Simulation summary

orthorhombic ordered Cu₂Te₂.₅Se₀.₅ (Pmmn, No. 59), (100)-oriented surface / DFT (r2SCAN) / workfunction: 5.06 eV